formula & symmetry & method & volume-normalised absorption cross-section of a small spherical particle in water over 400–700 nm [μm²/μm³] & volume-normalised absorption cross-section of a small spherical particle in water over 700–1350 nm [μm²/μm³] \\
\hline
LuMn₂Si₂ & I4/mmm & DFT-r2SCAN & 15 & 5.0 \\
AsCuPd₃ & P2₁/m & DFT-r2SCAN & 18 & 4.6 \\
Hf₄Ru₅Sc & P4/mmm & DFT-r2SCAN & 11 & 4.3 \\
Al₂Pd₂Rh & Cmmm & DFT-r2SCAN & 22 & 6.2 \\
Bi₃N₂Sr₉ & P3̄m1 & r²SCAN+rVV10 & 7.3 & 10 \\
La₄PtRhTe₂ & P2/m & r²SCAN+rVV10 & 10 & 11 \\
HgIn2F2 & I4/mmm & DFT-r2SCAN & 6.5 & 0.38 \\
Au₄GaGe & P2/m & DFT-r2SCAN & 14 & 2.8 \\
Au₂BiSb₃ & R3̄ & r²SCAN+rVV10 & 9.8 & 3.6 \\
AlLaMg₁₄ & Amm2 & DFT-r2SCAN & 8.6 & 2.0 \\
CaMg2 & Fd-3m & DFT-r2SCAN & 34 & 2.1 \\
Y3Rh4 & R-3 & DFT-r2SCAN & 16 & 5.2 \\
Al₇CaZn₅ & Imm2 & DFT-r2SCAN & 6.0 & 1.5 \\
Al₁₀Cu₂La & Fmmm & DFT-r2SCAN & 8.1 & 1.9 \\
Au₂Cu₃Y & P6/mmm & DFT-r2SCAN & 27 & 4.5 \\
CaGe₂Zn₃ & C2/m & DFT-r2SCAN & 8.9 & 3.9 \\